DFT results

Within SevenNet-l3i5 (machine-learned potential), triclinic Ag₂NbAsO₆ in P1̄ is found to have a volume per atom of 15.3 Å³/atom.